DFT results

Au₂BaGeS₂Se₂ [P2₁2₁2, no. 18] | TASK | median of the optical transition energies 6.311 eV
CrPd2Au6 [C2/m], (010) surface, 6.0 Å film | DFT (r2SCAN) (remark: not the ground state) | net spin moment 0.50 μ_B/atom
Ru₂Y₃Ge₄ [C2/m, no. 12] | vdW-DF | density of electronic states g(E) within roughly 0.2 eV on either side of the Fermi level 0.477 states/eV per atom
TiPt3Te8 [P-3m1], Sb substituting for Pt (site 1 of 2), 1 in 12 | HSE06+D3(BJ) | density of electronic states g(E) within roughly 0.4 eV on either side of the Fermi level 0.311 states/eV per atom